r²SCAN ΔSCF on r²SCAN+rVV10 geometries run on a-SiO2 with F coverage of 4.1 nm⁻², surface O atom (bonded to 2 Si, and to Hf of the adsorbate; 0.5 Å below the adsorbate-free surface's top heavy atom) beside intact adsorbed Hf(NEtMe)4, coverage = 0.69/nm2 (remark: its lab check passed, but had no case like this; one small patch, and a learned potential made the glass; the surface is metastable, as it has a lower form) finished: BE(O 1s) relative to E_vac of the surface prior to adsorption (single-line experimental calibration) = 538.09 eV, O 1s CLS relative to the substrate component = -0.72 eV, initial-state term of ΔE_B(O 1s) relative to the substrate line = -0.17 eV, final-state (screening) contribution to the O 1s binding energy shift from the substrate line = -0.55 eV
r²SCAN ΔSCF on r²SCAN+rVV10 geometries run on a-HfO2 with F coverage of 6.7 nm⁻², surface O atom (bonded to 4 Hf; 3.6 Å below the adsorbate-free surface's top heavy atom) beside intact adsorbed HfCl4, coverage = 0.84/nm2 (remark: its lab check passed, but had no case like this; one small patch, and a learned potential made the glass; the surface is metastable, as it has a lower form; a bond of the surface opens) finished: BE(O 1s) relative to E_vac of the surface prior to adsorption (single-line experimental calibration) = 536.12 eV, O 1s CLS relative to the substrate component = 0.49 eV, initial-state term of ΔE_B(O 1s) relative to the substrate line = 0.36 eV, final-state (screening) contribution to the O 1s binding energy shift from the substrate line = 0.13 eV
r²SCAN ΔSCF on r²SCAN+rVV10 geometries run on hydroxylated α-Al2O3(0001), with 15.3 bridging OH per nm², surface O atom (bonded to H and 2 Al, and to Al of the adsorbate; donating 2 H bonds to O; 0.1 Å above the adsorbate-free surface's top heavy atom) beside intact adsorbed Al(OMe)3, coverage 0.73 per nm² (remark: its lab check passed, but had no case like this) finished: BE(O 1s) relative to E_vac of the surface prior to adsorption (single-line experimental calibration) = 536.82 eV, O 1s CLS relative to the substrate component = 2.58 eV, initial-state term of ΔE_B(O 1s) relative to the substrate line = 1.98 eV, final-state (screening) contribution to the O 1s binding energy shift from the substrate line = 0.60 eV